Computed values

| Compound | Space group | Case | Functional | Remark | Result |
|---|---|---|---|---|---|
| cubic Y2O3 | Ia-3 | Al on Y's site next to N on O's site, charge 0, C1 symmetry | HSE06 at r²SCAN's lattice | - | average distance between the defect Al atom and 3 neighboring O atoms 1.860 angstrom; d(N–Al) at the defect 1.949 angstrom |
| ZnO | - | complex of an Al substitutional on Zn and the Zn vacancy, charge state -1, C1 symmetry | HSE06 at r²SCAN's lattice | the defect has a further local mode, which wasn't calculated | average distance between the defect Al atom and 3 neighboring O atoms 1.773 angstrom |